When the protonolysis reaction TaBr₂Cl₃(g) + HCl(g) → TaBrCl₄(g) + HBr(g) is calculated with ωB97X-D3(BJ), the new Ta–Cl bond length in the first product is 2.27 Å, the Mayer's bond order for the new tantalum-chlorine bond in the first-listed product is 1.23, the q_Ta (Hirshfeld, product 1) is 0.58 e, the distance between the newly bonded H and Br atoms in the second product is 1.42 Å and the second-product Mayer bond order for the newly created H–Br bond is 0.99.